First-principles data

Within LAK on r2SCAN geometries, an O atom (neighbours Ga at 1.87 Å (which has 4 O), Zn at 1.89 Å (3 O), Zn at 2.06 Å (4 O), Zn at 2.12 Å (4 O); 3.26 Å from the defect) at an O vacancy (charge +2; the missing O was bonded to 2 Ga and 2 Zn; nearest metals Zn at 1.8 Å, Zn at 2.5 Å, Ga at 2.5 Å, Ga at 2.6 Å and Zn at 3.5 Å) in a-InGaZnO4 at a low density of 5.24 g/cm³ (remark: such values missed their lab check; a learned potential made the glass; includes a lasting rearrangement of the glass; the sign means little, as η is near 1) is found to have a ¹⁷O quadrupole coupling constant (C_Q) of 2.54 MHz and a η (EFG) of 0.92.